Task: estimate the DFT-r2SCAN result for a neutral hafnium vacancy defect (Vac_{Hf}) in HfBe2 [No. 191] (periodic cell with 36 atoms).
Answer: mean outward NN displacement Δr around the defect 0.024 Å and largest displacement magnitude among host-lattice atoms 0.115 Å

Task: estimate the DFT-r2SCAN result for neutral antimony on the arsenic site (Sb_{As}) (site 2 of 3) in In8PAs3Sb4 [No. 160] (periodic cell with 48 atoms).
Answer: mean outward NN displacement Δr around the defect 0.131 Å and largest displacement magnitude among host-lattice atoms 0.137 Å

Task: estimate the DFT-r2SCAN result for a neutral Nb vacancy (site 5 of 5) in TaNb14Mo [P4/mmm] (32-atom cell).
Answer: mean outward NN displacement Δr around the defect -0.137 Å and largest displacement magnitude among host-lattice atoms 0.177 Å

Task: estimate the DFT-r2SCAN result for a neutral ruthenium vacancy defect (Vac_{Ru}) (4-fold site) in Ru6ScP4 [No. 187] (periodic cell with 33 atoms).
Answer: mean outward NN displacement Δr around the defect -0.012 Å and largest displacement magnitude among host-lattice atoms 0.087 Å

Q: What does DFT-r2SCAN give for a neutral zirconium vacancy defect (Vac_{Zr}) (site 1 of 2) in AlGaZr6 [No. 187] (periodic cell with 24 atoms)?
A: The mean outward NN displacement Δr around the defect is -0.061 Å and the largest displacement magnitude among host-lattice atoms is 0.275 Å.

Task: estimate the DFT-r2SCAN result for neutral zinc on the copper site (Zn_{Cu}) in Zn2Cu2Ca3Sb4 [No. 164] (periodic cell with 44 atoms).
Answer: mean outward NN displacement Δr around the defect 0.044 Å and largest displacement magnitude among host-lattice atoms 0.070 Å

Q: What does DFT-PBEsol give for a neutral Cs vacancy in Cs2NaYCl6 [Fm-3m] (30-atom cell)?
A: The mean outward NN displacement Δr around the defect is 0.091 Å and the largest displacement magnitude among host-lattice atoms is 0.214 Å.

Q: What does r2SCAN+D3(BJ) give for neutral gallium on the selenium site (Ga_{Se}) (site 2 of 4) in Ga8TeSe4S3 [No. 156] (periodic cell with 48 atoms)?
A: The mean outward NN displacement Δr around the defect is 0.121 Å and the largest displacement magnitude among host-lattice atoms is 0.165 Å.

Task: estimate the DFT-r2SCAN result for a neutral nitrogen vacancy defect (Vac_{N}) (next to 1 In and 5 Y) in InScYN3 [No. 129] (periodic cell with 48 atoms).
Answer: mean outward NN displacement Δr around the defect 0.040 Å and largest displacement magnitude among host-lattice atoms 0.150 Å

Task: estimate the DFT-HSE06 result for a neutral F vacancy (site 2 of 4) in GaF3 [Cmcm] (24-atom cell).
Answer: mean outward NN displacement Δr around the defect -0.034 Å and largest displacement magnitude among host-lattice atoms 0.055 Å

Task: estimate the DFT-PBEsol result for a neutral Co vacancy (site 1 of 3) in NbWMoCo5 [Amm2] (32-atom cell).
Answer: mean outward NN displacement Δr around the defect -0.096 Å and largest displacement magnitude among host-lattice atoms 1.155 Å

Task: estimate the DFT-PBEsol result for a neutral aluminum vacancy defect (Vac_{Al}) (site 3 of 3) in Al3Ag3Co [No. 160] (periodic cell with 28 atoms).
Answer: mean outward NN displacement Δr around the defect -0.008 Å

Q: What does DFT-r2SCAN give for a neutral silicon vacancy defect (Vac_{Si}) (site 1 of 7) in SiGe [No. 1] (periodic cell with 28 atoms) (remark: doubtful: a label or description may not fit the structure that was computed)?
A: The mean outward NN displacement Δr around the defect is -0.555 Å.

Task: estimate the DFT-r2SCAN result for a neutral W-on-Mn antisite in NbWMn4 [F-43m] (24-atom cell).
Answer: mean outward NN displacement Δr around the defect 0.035 Å and largest displacement magnitude among host-lattice atoms 0.054 Å

Q: What does DFT-r2SCAN give for neutral aluminum on the indium site (Al_{In}) in AlGa3In4Se8 [No. 111] (periodic cell with 32 atoms)?
A: The mean outward NN displacement Δr around the defect is -0.165 Å and the largest displacement magnitude among host-lattice atoms is 0.203 Å.

Task: estimate the DFT-PBEsol result for neutral thorium on the iron site (Th_{Fe}) in Fe4ThP12 [No. 204] (periodic cell with 34 atoms).
Answer: mean outward NN displacement Δr around the defect 0.361 Å and largest displacement magnitude among host-lattice atoms 1.041 Å

Task: estimate the DFT-r2SCAN result for a neutral selenium vacancy defect (Vac_{Se}) (next to 6 Zr) in TiZrCSe [No. 187] (periodic cell with 32 atoms).
Answer: mean outward NN displacement Δr around the defect -0.008 Å and largest displacement magnitude among host-lattice atoms 0.043 Å

Q: What does DFT-r2SCAN give for a neutral arsenic vacancy defect (Vac_{As}) in Pd2Sc5As [No. 69] (periodic cell with 32 atoms)?
A: The mean outward NN displacement Δr around the defect is 0.037 Å and the largest displacement magnitude among host-lattice atoms is 0.060 Å.

Q: What does DFT-r2SCAN give for a neutral magnesium vacancy defect (Vac_{Mg}) (site 1 of 3) in In4Mg9 [No. 87] (periodic cell with 39 atoms)?
A: The mean outward NN displacement Δr around the defect is -0.041 Å and the largest displacement magnitude among host-lattice atoms is 0.069 Å.

Q: What does DFT-r2SCAN give for a neutral La-on-Cu antisite (9-fold site) in La3Cu4Zn7 [C2/m] (28-atom cell)?
A: The mean outward NN displacement Δr around the defect is 0.268 Å and the largest displacement magnitude among host-lattice atoms is 1.039 Å.

Task: estimate the DFT-r2SCAN result for neutral nitrogen on the phosphorus site (N_{P}) (site 2 of 3) in Ga6NP3As2 [No. 1] (periodic cell with 24 atoms).
Answer: mean outward NN displacement Δr around the defect -0.276 Å and largest displacement magnitude among host-lattice atoms 0.638 Å

Q: What does DFT-r2SCAN give for a neutral platinum vacancy defect (Vac_{Pt}) in Pt2Ca2Ge [No. 43] (periodic cell with 30 atoms)?
A: The mean outward NN displacement Δr around the defect is 0.004 Å and the largest displacement magnitude among host-lattice atoms is 0.110 Å.

Q: What does r2SCAN+rVV10 give for a neutral fluorine vacancy defect (Vac_{F}) (next to 1 In and 1 Ni) in NiInAg2F8 [No. 10] (periodic cell with 24 atoms)?
A: The mean outward NN displacement Δr around the defect is 0.052 Å and the largest displacement magnitude among host-lattice atoms is 0.742 Å.

Task: estimate the DFT-r2SCAN result for a neutral Ru vacancy in RuRhAl2 [Fm-3m] (32-atom cell).
Answer: mean outward NN displacement Δr around the defect -0.008 Å and largest displacement magnitude among host-lattice atoms 0.010 Å